Simulation summary

PBEsol+DMFT at 600 K with no U on the anions run on CrCoO4 [Cmcm, No. 63], double counting: following, bands: pbesol, kelvin: 600 finished: magnetic-ion PDOS normalized to the total DOS at the poorer DMFT gap edge (0 when the gap is absent or determined by a wide band) = 15 %
PBEsol+DMFT at 600 K with J = 1 eV and a fixed double counting run on Fe3Al [Fm-3m], j: 1.0, double counting: fixed, bands: pbesol, kelvin: 600 finished: magnetic-ion PDOS normalized to the total DOS at the poorer DMFT gap edge (0 when the gap is absent or determined by a wide band) = 0.00 %
PBEsol+DMFT at 600 K with a fixed double counting run on ReMnIr6 [P4/mmm], double counting: fixed, bands: pbesol, kelvin: 600 finished: magnetic-ion PDOS normalized to the total DOS at the poorer DMFT gap edge (0 when the gap is absent or determined by a wide band) = 0.00 %
r2SCAN+DMFT at 600 K with a fixed double counting run on Mn2Ge [P6_3/mmc, No. 194] finished: magnetic-ion PDOS normalized to the total DOS at the poorer DMFT gap edge (0 when the gap is absent or determined by a wide band) = 0.00 %, mean long-time local moment on manganese in dynamical mean-field theory = 2.86 μB